Calculated properties

Task: estimate the LAK on r²SCAN geometries result for a Zn atom (bonded to 4 O; 3.67 Å from the defect) at interstitial H (charge -1; as H on metal; nearest metals Zn at 1.6 Å, Zn at 1.6 Å, Zn at 2.6 Å, Zn at 2.7 Å and Zn at 2.9 Å) in amorphous In-Zn oxide (In:Zn = 1:5) (remark: such values missed their lab check; a learned potential made the glass; the structure isn't a minimum in HSE06; usually not the lowest form at this charge; includes a lasting rearrangement of the glass).
Answer: C_Q (e²qQ/h) of ⁶⁷Zn 31.5 MHz

Task: estimate the PBEsol result for the band of the O-H stretch of OH bonded to Hf and Zr (one mode per cell) at the reacting site after the step Zr-O-H* + HfCl4 → Zr-O-HfCl3* + HCl (earlier: ZrCl4 binds at O-H and loses Cl as HCl, then H2O replaces the grafted group's Cl with OH, releasing HCl (three times)) on α-cristobalite SiO2(101) with 4.9 single silanols per nm² (1.6 nm² cell) (remark: not checked against measurements; the product may have lower forms; rough, from few k-points).
Answer: IR intensity per cell summed over both in-plane directions 120 km/mol

Task: estimate the rev-vdW-DF2//r²SCAN+rVV10 result for the removal of one surface atom as ZrF4(g) on initially bare ZrN(100), after replacing 2.4 N per nm² by 3 F each (0.84 nm² cell) (remark: not checked against measurements; an upper bound).
Answer: removal energy at the easiest site found, with any ligands taken from the surface 4.83 eV

Task: estimate the optB88-vdW//rev-vdW-DF2 result for the reaction SiH(CH3)3* → SiH(CH3)2* + CH3* on Ir(111) precovered with 2.5 Me-amd per nm² (1.61 nm² cell, Me-amd: N,N'-dimethylacetamidinate) (remark: the same calculation in rev-vdW-DF2 missed its lab check on clean surfaces' barriers).
Answer: barrier height from the adsorbed reactant to the transition state 2.03 eV and energy of the activated complex relative to the reactant in the gas phase 1.24 eV

Q: What does r²SCAN-D4/SMD//B3LYP-D4 with no outer waters give for the aqueous equilibrium [Ge(C2O4)(OH)3(H2O)]⁻ + C2H2O4 ⇌ [Ge(C2O4)2(OH)(H2O)]⁻ + 2 H2O (ligand, in any protonation state: oxalate) (remark: not checked against measurements, and ωB97M-V/SMD's mean absolute error on binding constants is 9.3 log units)?
A: The logarithmic equilibrium constant log K at 25 °C is 8.6.

Task: estimate the PBEsol ΔSCF on HSE06 geometries result for a Si atom (bonded to 1 H at 1.47 Å, 2 O at 1.64 to 1.68 Å and 1 N at 1.76 Å; bonded to the added H; 1.7 Å into the amorphous Si4O5N2 from the interface) at an O vacancy with added H (charge 0; spin moment 1 μB; 0.3 Å into the amorphous Si4O5N2 from the interface) in a stack of (001)Si/Si4O5N2 structure (remark: atoms' shifts narrowly missed their lab check; one small model of the interface; the mean of any spin-split line; the frozen core made Si's shifts 12% too large in test molecules).
Answer: Si 2p BE shift vs. the same atom without the defect -0.62 eV

Task: estimate the PBEsol on HSE06 geometries result for a complex of an oxygen vacancy and hafnium on the aluminum site (VO–HfAl) in corundum (Al2O3) (charge -2, spin 1/2, about C1 symmetry, nucleus: Al with 3 O at 1.78 to 1.88 Å, 2.57 Å from the atom with the most spin).
Answer: e²qQ/h of ²⁷Al -13.8 MHz and Voronoi atomic spin population ρ 0.052 electrons

Task: estimate the r²SCAN+rVV10 result for a gain peak (mostly the antisymmetric stretch of H bonded to Hf and Si; the higher in wavenumber of 2 such) in the infrared difference spectrum (after less before, reacting groups only, field normal to the surface, 20 cm-1 line width) of the step O-H* + SiH3(NSi2H6) → O-SiH3* + disilazane on hydroxylated m-HfO2(-111) with 2.3 terminal and 2.3 bridging OH groups per nm² (1.3 nm² surface cell) (remark: not checked against measurements; the product may have lower forms).
Answer: IR intensity gained per cell (single-line equivalent at equal height) 39 km/mol

Q: What does r2SCAN give for Ge_3≡Ge• + H near the GeO2/Ge(001) interface (0.8 Å on the germanium side of interface no. 1) (remark: one site in one model; a lower structure may be missing; not checked against measurements)?
A: The detachment energy of hydrogen as a free atom, with the charge state staying at 0 is 3.04 eV, the hydrogen binding energy referenced to the free atom for a Fermi level at the germanium valence band edge (positive when bound) is 2.90 eV, the energy gained on binding a free hydrogen atom when the Fermi level lies at germanium mid-gap is 2.77 eV and the E_b vs. free H atom (E_F = E_C of Ge, positive if bound) is 2.64 eV.

Task: estimate the BEEF-vdW + harmonic transition-state theory on rescaled rev-vdW-DF2 geometries and vibrations result for outward transport of nitrogen atoms at the Al3Ti (110) facet terminated by aluminum (4 N adatoms per cell (5.7 per nm²), the least tightly bound one going from its lowest-energy absorbed state 2.15–5 Å deep to the lowest-energy one up to 2.15 Å deep, the rest staying on the surface) (remark: not checked against measurements; a lower route may have been missed).
Answer: log10 k (k in s⁻¹) at 200 °C 4.4, log10 k (k in s⁻¹) at 300 °C 5.9 and log10 k (k in s⁻¹) at 400 °C 6.9

Q: What does RPBE on rescaled r²SCAN geometries give for a free-standing (0001) nanofilm (thickness 1.11 nm) of MoP (P-6m2, No. 187) (7 atomic layers, Mo-terminated on both sides, ordered Cl adlayer of 5.5 atoms/nm² on the top surface, T = 300 K, transport along [1-100]) (remark: not checked against measurements; the adsorbed atoms are so close that they probably repel and overlap)?
A: The ballistic conductance per unit width is 9.34 G₀/nm, the ballistic conductance per unit cross-sectional area is 0.647 ×10¹⁵ S/m², the ballistic conductance per unit area normalised by its bulk value is 1.08, the CRTA conductivity divided by the bulk value at identical τ is 0.500 and the ballistic conductance ratio G/G_clean (same crystallographic direction) is 0.990.

Task: estimate the r²SCAN+rVV10 result for WCl5 on the bare titanium (0001) surface (molecular adsorption, coverage 0.84 nm⁻²) (remark: this method missed its lab check; the slab's magnetism is unchecked; the slab's magnetism is probably much exaggerated; at best metastable, as a reacted form is lower in r2SCAN+rVV10).
Answer: ΔE_ads (negative means binding) -8.02 eV

Q: What does PBEsol give for the band of the symmetric Ti-O stretch of O bonded to three Ti (the lower in wavenumber of 2 such; 7 modes per cell) on TiN(111) capped by a complete O layer occupying the sites the next N layer would take, one O in three bearing H (0.9 nm² surface cell) (remark: not checked against measurements; an idealized termination)?
A: The infrared intensity per cell for polarization perpendicular to the surface is 0.0 km/mol.

Q: What does HSE06 give for nickel at an interstitial site (Ni_i) in zinc-blende ZnS (F-43m, No. 216)?
A: The Ni–S nearest-neighbour bond length for charge +2 is 2.30 Å and the Ni–S nearest-neighbour bond length for charge +1 is 2.34 Å.

Q: What does LAK on r²SCAN geometries give for an In atom (bonded to 5 O and 1 H; to 6 O without the defect; 2.13 Å from the defect) at an O vacancy holding two H (charge +2; as one H on metal and a hydroxyl; the missing O was bonded to 4 In; nearest metals In at 2.0 Å, In at 2.3 Å, In at 2.4 Å, In at 2.9 Å and In at 4.0 Å) in a-In2O3 (remark: such values missed their lab check, which had only other elements; a learned potential made the glass)?
A: The ¹¹⁵In nuclear quadrupole coupling constant (C_Q) is -229 MHz.

Task: estimate the r2SCAN result for interstitial P in rhombohedral BaTiO3 (R3m) (remark: this charge state isn't settled).
Answer: Bader charge of the P atom in charge state +5 3.89 e, Bader charge of the P atom in charge state +3 2.70 e and Bader charge of the P atom in charge state -1 0.12 e

Q: What does ωB97M-V/SMD//B3LYP-D4 give for the first intermediate in the aqueous cleavage of the Ge-O bond of Ge(OH)F2-OSiH3 (a cluster model of SiGe's oxide) by HF (3 further explicit waters, etchant at 1 mol/L, associative path; at this point: adduct)?
A: The Wiberg bond index of the Ge–O bond to the leaving group is 0.69, the q_IAO(central Ge) is 1.87 e and the IAO partial charge of the leaving oxygen atom is -0.97 e.

Task: estimate the HSE06 on r²SCAN geometries result for a Ga atom (bonded to 5 O at 1.81 to 2.14 Å) in a-Ga2O3 (no defects, quench #8) (remark: such values missed their lab check; a learned potential made the glass).
Answer: C_Q(⁷¹Ga) 22.5 MHz

Q: What does PBEsol + Kubo-Greenwood give for amorphous Ru36Mo54N10 (a-Ru36Mo54N10) (melt-quenched, static structure) (remark: the same calculation in r2SCAN missed its lab check on glasses; a learned potential made the glass)?
A: The resistivity at 0 K is 112 uOhm cm.

Q: What does CCSD(T)//ωB97X-D3(BJ) give for the gas-phase abstraction TiBr4 + GeH3 → TiBr3 + GeH3Br (remark: the same calculation in ωB97M-V missed its lab check on transition metals' reaction enthalpies)?
A: The enthalpy of reaction at 298 K is -37.0 kJ mol⁻¹.

Q: What does PBEsol give for the band of the symmetric N-C stretch of CH3 bonded to N (2 modes per cell) at the reacting site before the step N-Hf(NH2)(NMe2)2* + NH3 → N-Hf(NH2)2(NMe2)* + HNMe2 (earlier: Hf(NMe2)4 binds at N-H and loses NMe2 as HNMe2, then NH3 replaces the grafted group's NMe2 with NH2, releasing HNMe2) on β-Si3N4(0001) with surface densities of 6.0 nm⁻² for NH2 and 6.0 nm⁻² for NH (1.5 nm² surface cell)?
A: The avg. bond length (stretching bonds) is 1.442 Å.

Task: estimate the r2SCAN result for the Al primary knock-on atom (PKA) in AlSb (F-43m, No. 216) (9.95 eV PKA bonded to 4 Sb, 144-atom supercell, 0 K, recoil along [0.27 -0.77 1], 48° from the direction to a bonded neighbor, impact parameter 1.1 Å relative to the Al atom 4.2 Å ahead, single trajectory) (remark: not checked against measurements).
Answer: highest potential energy of any trajectory frame, referenced to the ideal crystal 8.24 eV

Task: estimate the LC-ωPBE-D3(BJ)/SMD//B3LYP-D4 result for the Ge-Ge bond oxidation of GeH(GeH3)2-GeH3 (germanium cluster model) by peracetic acid with HF in aqueous solution (+3 explicit H2O, [preassociated etchant] = 1 M, one-step oxidation) (remark: this method missed its lab check; B3LYP-D4 and ωB97M-V disagree, so the saddle may be misplaced; ωB97M-V's barriers for Ge and SiGe are far above those from measured etch rates).
Answer: ΔG‡(25 °C, largest rise from reactants or any earlier minimum) 169.0 kJ mol⁻¹ and per-bond log10 TST rate (rate in s⁻¹) for 1 M preassociated etchant at T = 25 °C -16.8

Q: What does r²SCAN with a full core hole give for an O atom (neighbours Ga at 1.87 Å (which has 4 O), In at 2.10 Å (6 O), In at 2.13 Å (6 O)) in amorphous indium gallium oxide with an atomic In:Ga ratio of 2:1 (quench 5, defect-free, rearranged to lower energy, 1 eV broadening, energies calibrated to expt. ZnO peak) (remark: such values missed their lab check; a learned potential made the glass)?
A: The E_onset (O K-edge, σ = 0.25 Mb) is 531.86 eV, the O K-edge XAS centroid (528–548 eV) is 538.39 eV, the E_peak (O K-edge XAS, peak 1 of 4) is 533.7 eV, the O K-edge XAS peak position (peak 2 of 4) is 535.8 eV, the position of the 3rd of 4 oxygen K-edge X-ray absorption peaks is 537.7 eV and the O K-edge XANES peak energy (peak 4 of 4) is 541.4 eV.

Q: What does HSE06 give for ruthenium on the zinc site (RuZn) in ordered Mg0.5Zn0.5O (Pmc21, No. 26) (alloy with ordered site occupancies)?
A: The Ru–O nearest-neighbour bond length for charge +3 is 1.78 Å, the magnitude of the Ru displacement from its lattice site for defect charge +3 is 0.32 Å, the Ru–O nearest-neighbour bond length for charge +2 is 1.87 Å, the magnitude of the Ru displacement from its lattice site for defect charge +2 is 0.33 Å, the Ru–O nearest-neighbour bond length for charge +1 is 1.99 Å and the magnitude of the Ru displacement from its lattice site for defect charge +1 is 0.37 Å.

Task: estimate the HSE06 result for a vacant Si site near the interface of SiO2 on 4H-SiC(1-100) (d = 1.1 Å into 4H-SiC (interface 2), bonds to 3 C + 1 O) (remark: one site in one model; the defect moves or rebonds away from this site).
Answer: total spin magnetisation in charge state +2 0.00 Bohr magnetons and shortest O-C distance across the vacancy in charge state +2 1.31 Å

Q: What does harmonic transition-state theory on optB88-vdW//rev-vdW-DF2 give for the reaction CH3CH2OH* → CH2CH2OH* + H* on Rh(111) precovered with 9.9 F per nm² (1.01 nm² cell) (remark: the same calculation in rev-vdW-DF2 missed its lab check on clean surfaces' barriers; any barrier to entering the layer is left out)?
A: The log10(reaction probability per collision from the gas) at 300 °C, site blocking by the layer ignored is 0.0.

Q: What does harmonic transition-state theory on RPBE//rev-vdW-DF2 give for *MoCl4 → *MoCl3 + *Cl on CH3*-precovered Mo(321), 7.2 CH3* nm⁻² (supercell area of 1.11 nm²) (remark: the saddle has no imaginary mode on a rigid slab; the layer rearranges into a higher form than its reference, and a lower one may exist; the search may have missed a lower arrangement of the layer; may be too fast, as any rise to the separated fragments isn't counted)?
A: The log10(reaction probability per collision from the gas) at 300 °C, site blocking by the layer ignored is -9.0.

Q: What does ωB97X-D3(BJ) give for gaseous W(PF3)4⁻ (doublet, anion of: tetrakis(trifluorophosphine)tungsten)?
A: The zero-point energy is 1.140 eV.

Task: estimate the r2SCAN result for a complex of a silicon vacancy and chlorine on the carbon site (VSi–ClC) in 4H-SiC (P63mc, No. 186) (ground-state structure at each charge state q) (remark: not checked against measurements).
Answer: algebraically smallest eigenvalue of P_ij, the elastic dipole tensor, in the 0 charge state (positive if the crystal expands) 7.1 eV, second-largest principal component of the elastic dipole tensor for charge state 0 (positive if the defect expands the lattice) 10.7 eV and P_1 in the 0 charge state (elastic dipole principal values ordered P_1 ≥ P_2 ≥ P_3, positive for dilatation of the crystal) 15.4 eV

Q: What does r2SCAN give for an In atom (bonded to 4 O; 3.92 Å from the defect) at interstitial H (charge -1; as H on metal; nearest metals Zn at 1.7 Å, Ga at 2.0 Å, Zn at 2.0 Å, Ga at 3.1 Å and Zn at 3.2 Å) in amorphous In-Ga-Zn oxide (In:Ga:Zn = 2:1:2) (remark: such values missed their lab check, which had only other elements; a learned potential made the glass; usually not the lowest form at this charge)?
A: The ¹¹⁵In nuclear quadrupole coupling constant (C_Q) is 278 MHz and the EFG asymmetry parameter η is 0.34.

Q: What does r2SCAN give for an O atom (bonded to 2 Ga and 1 Zn; 2.86 Å from the defect) at an O vacancy (charge +2; the missing O was bonded to 2 Ga and 2 Zn; nearest metals Ga at 2.0 Å, Zn at 2.4 Å, Ga at 2.8 Å, Zn at 2.9 Å and Zn at 3.3 Å) in amorphous In-Ga-Zn-O (In:Ga:Zn = 1:4:1) (remark: such values missed their lab check; a learned potential made the glass)?
A: The ¹⁷O quadrupolar coupling constant C_Q is 6.09 MHz and the EFG asymmetry parameter η is 0.66.